* orthorhombic PdPtSi2 [Pmn2_1, No. 31]: SCAN DOS near EF (about ±0.4 eV) 0.257 states/eV per atom
* PbGe7 [P3m1], neutral F interstitial, 32-atom cell: GGA-PBEsol DOS near EF (about ±0.4 eV) 0.164 states/eV per atom
* monoclinic HfN3NbTa [P2_1/m, No. 11], neutral vacant tantalum site (Va_Ta), 24-atom cell: GGA-PBEsol DOS near EF (about ±0.4 eV) 0.290 states/eV per atom
* SrCa [P4/mmm], neutral Sr vacancy, 32-atom cell: GGA-PBE DOS near EF (about ±0.4 eV) 1.294 states/eV per atom
* orthorhombic AuTh [Cmcm, No. 63], neutral interstitial gold (Au_i), 24-atom cell: LDA DOS near EF (about ±0.4 eV) 0.948 states/eV per atom
* tetragonal CeFe2LaSi2 [P4mm, No. 99], strontium-on-lanthanum substitution (Sr_La), 1 in 4: PW91 DOS near EF (about ±0.4 eV) 1.391 states/eV per atom
* monoclinic Ge3Si5Ta2W2 [Pm, No. 6], aluminum-on-silicon substitution (Al_Si) (site 4 of 5), 10% Al: r²SCAN DOS near EF (about ±0.4 eV) 0.248 states/eV per atom
* Mg3Cu2As2Te [P4/mmm]: GGA-PBEsol DOS near EF (about ±0.4 eV) 0.323 states/eV per atom
* orthorhombic Al2CoCu [Cmmm, No. 65], nickel-on-copper substitution (Ni_Cu) (next to 6 Al and 4 Co), 1 in 9: LDA (remark: doubtful) DOS near EF (about ±0.4 eV) 0.625 states/eV per atom
* CrTi2ZrN4 [P1], Ru substituting for Ti (site 2 of 2), 1 in 8: r²SCAN DOS near EF (about ±0.4 eV) 0.367 states/eV per atom, spin polarisation near the Fermi level -8.06 %, total magnetization of the cell 6.512 μB, highest spin magnetic moment among all atomic sites 2.203 μB
* tetragonal C3NbSi2 [I-4m2, No. 119], tantalum-on-niobium substitution (Ta_Nb), 1 in 5: GGA-PBE DOS near EF (about ±0.4 eV) 0.370 states/eV per atom
* trigonal CuO2Zn [P3m1, No. 156]: GGA-PBEsol DOS near EF (about ±0.4 eV) 0.699 states/eV per atom
* hexagonal beryllium [P6_3/mmc, No. 194]: PBE+D3(BJ) DOS near EF (about ±0.4 eV) 0.067 states/eV per atom
* orthorhombic Au4In3Sn [Pmm2, No. 25], silver-on-gold substitution (Ag_Au) (next to 2 Au, 3 In and 4 Sn), 25% Ag: SCAN DOS near EF (about ±0.4 eV) 0.303 states/eV per atom
* orthorhombic cuprous selenide [Cmcm, No. 63]: PBEsol+D3(BJ) DOS near EF (about ±0.4 eV) 0.100 states/eV per atom
* HfZr2N3 [Cm]: GGA-PBEsol DOS near EF (about ±0.4 eV) 0.253 states/eV per atom
* monoclinic GeNi4Si3 [Pm, No. 6], cobalt-on-nickel substitution (Co_Ni) (site 3 of 4), 1 in 16: r²SCAN DOS near EF (about ±0.4 eV) 0.270 states/eV per atom
* tetragonal Al3As3Ca2 [P4mm, No. 99], neutral vacant calcium site (Va_Ca) (next to 8 Al and 4 As), 32-atom cell: GGA-PBEsol DOS near EF (about ±0.4 eV) 0.301 states/eV per atom
* monoclinic N5Nb3PTa3 [C2, No. 5]: LAK DOS near EF (about ±0.4 eV) 0.055 states/eV per atom
* hexagonal MoNbTe4 [P-6m2, No. 187]: r²SCAN DOS near EF (about ±0.4 eV) 0.438 states/eV per atom
* Ta4C3P [Pm-3m]: LDA DOS near EF (about ±0.4 eV) 0.381 states/eV per atom
* hexagonal HfMoN2 [P-6m2, No. 187], zirconium-on-hafnium substitution (Zr_Hf), 11.1% Zr: GGA-PBEsol (remark: doubtful: differences from other cells or methods may come from unequal k-meshes, smearings or other settings) DOS near EF (about ±0.4 eV) 0.542 states/eV per atom
* orthorhombic NiPdSi [Amm2, No. 38]: LDA DOS near EF (about ±0.4 eV) 0.267 states/eV per atom
* cubic HfW4Zr [F-43m, No. 216], niobium-on-tungsten substitution (Nb_W), 1 in 16: r²SCAN DOS near EF (about ±0.4 eV) 0.473 states/eV per atom